Task: estimate the r²SCAN result for a (010)-oriented surface of monoclinic Pt-Sn compound PtSn2 (P2_1/c) (film 6.6 angstroms in thickness).
Answer: average nearest-neighbour interatomic distance 2.627 Å, vertical distance between the film's topmost and bottommost nuclei 5.128 Å and closest atom–atom distance 2.609 Å

Q: What does r²SCAN+D3(BJ) give for a neutral hafnium monovacancy (V(Hf)) (site 2 of 2) in trigonal hafnium titanium selenide (Hf3TiSe8) (P-3m1) (cell size N_atoms = 36)?
A: The average displacement of first-nearest-neighbor atoms away from the defect site is -0.067 Å and the maximum host-atom displacement is 0.132 Å.

Q: What does r²SCAN+SOC give for gold at the mercury position (Au(Hg)) in hexagonal Y-Hg compound YHg3 (P6_3/mmc) (site fraction 1/18)?
A: The electronic density of states near the Fermi level (within about 0.4 eV) is 0.482 states/eV per atom.

Task: estimate the r²SCAN result for monoclinic BaSr3Cu2As2O2 (Pm).
Answer: volume per atom 22.1 Å³ per atom

Q: What does PET-MAD-S 1.6 (machine-learned potential) give for the (001) surface of Pd3AgZn (C2/m) (14.1 Å film)?
A: The surface energy per unit area is 1.46 J/m².

Task: estimate the TM result for a neutral iridium monovacancy (V(Ir)) (10-fold site) in hexagonal titanium iridium germanide (TiIrGe) (P-62c) (36 atoms per supercell, pure elements as reference) (remark: doubtful: it includes the strain energy of another functional's geometry).
Answer: energy of formation 2.68 eV

Q: What does r²SCAN+D3(BJ) give for neutral selenium on the tellurium site (Se(Te)) (site 1 of 2) in triclinic InGa3TeSe3 (P1) (32 atoms per supercell, pure elements as reference)?
A: The energy of formation is -0.52 eV.

Q: What does SOGGA give for a (010)-oriented surface of orthorhombic Fe-Pt-Pd-Ni compound Fe5PtPdNi3 (Amm2) (film 5.4 angstroms in thickness) (remark: doubtful: it includes the strain energy of another functional's geometry)?
A: The surface energy per unit area is 2.70 J/m².

Task: estimate the PBEsol+SOC result for a neutral Mg vacancy in CsMgBr3 (P63/mmc) (30-atom cell) (remark: doubtful: the moment doesn't fit the electron count, so bands are partly filled on this k-mesh).
Answer: M_tot per cell 1.591 μB, largest atomic spin magnetic moment 0.141 μB and largest single-atom μ_orb (magnitude) 0.073 μB

Task: estimate the vdW-DF-C09 result for lithium at the silver position (Li(Ag)) in hexagonal Sr-Ag compound Sr7Ag3 (P6_3mc) (x_Li = 8.33%).
Answer: electronic density of states near the Fermi level (within about 0.4 eV) 0.785 states/eV per atom

Q: What does HSE give for monoclinic Sr2As3P3 (Cm) (remark: doubtful: it includes the strain energy of another functional's geometry)?
A: The E_form is -0.67 eV per atom.

Q: What does HSE give for the (0001) surface of VSn2 (P6422) (7.3 Å film)?
A: The theoretical energy gap is 0.00 eV.